Simulation summary

chalcopyrite GaAlP2
functional: optB88-vdW
cell volume per atom: 21 Å3/atom